| Compound | System | Functional | Remark | Quadrupole coupling C_Q of ¹⁷O [MHz] |
|---|---|---|---|---|
| amorphous InGaZnO4 of low density (5.24 g/cm³) | O atom (bonded to 1 In, 1 Ga and 2 Zn; to 1 In, 1 Ga and 1 Zn without the defect; 3.91 Å from the defect) at an O vacancy holding one H (charge +1; as H on metal; the missing O was bonded to 1 In and 2 Zn; nearest metals In at 1.9 Å, Zn at 2.2 Å, Zn at 2.3 Å, Zn at 3.3 Å and In at 4.1 Å) | HSE06 on r²SCAN geometries | such values missed their lab check; a learned potential made the glass; includes a lasting rearrangement of the glass | 3.47 |